Task: estimate the r²SCAN+rVV10 result for GeFBr in No. 11.
Answer: hole mass (harmonic mean over directions) 0.747 m_e

Task: estimate the optB88-vdW result for C18H16S2 in P21/c (at 4.5 GPa) (remark: doubtful).
Answer: hole mass (harmonic mean over directions) 2.633 m_e

Task: estimate the DFT (PBEsol) result for MgSbSe2I in C2/m.
Answer: hole mass (harmonic mean over directions) 0.946 m_e

Task: estimate the DFT (PBEsol) result for Ba$_{2}$Sc$_{2}$O$_{5}$ in No. 123 (remark: doubtful).
Answer: hole mass (harmonic mean over directions) 1.108 m_e

Task: estimate the r²SCAN+D3(BJ) result for C$_{2}$H$_{7}$N$_{3}$O$_{2}$ in No. 2 (remark: doubtful: two programs disagree under rVV10).
Answer: hole mass (harmonic mean over directions) 3.454 m_e

Task: estimate the r2SCAN meta-GGA result for KRhGeS$_{4}$ in No. 74 (remark: doubtful).
Answer: hole mass (harmonic mean over directions) 1.582 m_e

Task: estimate the mTASK result for NaGeSb in No. 186.
Answer: hole mass (harmonic mean over directions) 0.429 m_e

Task: estimate the rev-vdW-DF2 result for Ge$_{4}$SiC$_{3}$ in No. 25 (remark: doubtful: the gap is so narrow that the bands may be inverted).
Answer: hole mass (harmonic mean over directions) 0.243 m_e

Q: What does rev-vdW-DF2 give for Ga$_{3}$Se$_{2}$S in No. 156 (+1.5% biaxial strain in the (0001) plane, other dimensions held)?
A: The hole mass (harmonic mean over directions) is 0.199 m_e, the energy relative to the unstrained cell is 3.486 meV/atom and the mean in-plane stress, positive in tension is 1.687 GPa.

Q: What does GFN1-xTB (tight binding) give for SiGeC$_{2}$ in No. 156 (at 8 GPa)?
A: The hole mass (harmonic mean over directions) is 0.814 m_e.

Q: What does GLLB-SC give for KRb3Li4Te4 in I4mm (-0.5% biaxial strain in the (001) plane) (remark: doubtful)?
A: The hole mass (harmonic mean over directions) is 0.931 m_e.

Q: What does DFT (PBEsol) give for BeZnSe$_{2}$ in No. 8 (+1.6% uniaxial strain along [010], other dimensions held)?
A: The hole mass (harmonic mean over directions) is 0.348 m_e, the energy relative to the unstrained cell is 1.793 meV/atom and the uniaxial stress, positive in tension is 1.959 GPa.